HSE06 run on TlRbBi2S4 (space group C2) finished: average Tl-site bond length (6 nearest neighbors) = 3.315 Å
PBEsol run on Sr4CdHgP2As2 (space group Pm) finished: E_form = -0.84 eV per atom
LDA run on NbWO4 (space group Pm) (remark: doubtful: it includes the strain energy of another functional's geometry) finished: formation energy referenced to the R3m phases of NbO2 and WO2 = -9.640 meV per atom
r2SCAN run on TaRh2B4 (space group Immm), -0.75% uniaxial strain along [001] finished: d_max from B to its first coordination shell = 1.842 Å, average transverse strain = 0.222 %
HSE06 run on Au2ZnGeS4 (space group I-42m) finished: V/N = 21.3 Å^3/atom
WC run on Y2PtAg (space group Fm-3m) finished: mean density of states in a window of roughly ±0.2 eV centred on EF = 0.669 states/eV per atom, mean magnitude of the group velocity on the Fermi surface = 5.216 10⁵ m/s, arithmetic mean of the Voigt and Reuss shear moduli = 33.37 GPa, modulus of elasticity (Hill average) = 90.02 GPa, elastic stiffness constant C11 = 138.9 GPa, elastic stiffness constant C12 = 79.44 GPa
r2SCAN+D3(BJ) run on NbTi3C2N2 (space group I4/mmm) finished: E_form = -1.45 eV per atom
r2SCAN run on TaVPd10 (space group C2/m) (remark: without LO-TO splitting) finished: highest optical phonon frequency at Γ = 234 cm⁻¹
r2SCAN run on Mg2Ga (space group P-62m) finished: density = 3.317 g/cc, mean distance to the closest neighbouring atom = 2.830 Å, cell length a = 7.693 Å, lattice constant c = 3.467 Å, average Ga-site bond length (9 nearest neighbors) = 2.876 Å [expt.: Mg2Ga (P-62c): density = 3.25 g/cm³ (single crystal, X-ray density)]
r2SCAN run on RbCuO (space group I4/mmm) finished: E_form = -1.06 eV per atom
HSE06 run on OsRuFe2P8 (space group C2/m) finished: V/N = 13.4 Å^3/atom
BEEF-vdW run on SiC (space group Cmmm), at 9 GPa finished: min. optical phonon freq. at Γ (imag. as negative) = 240.2 cm⁻¹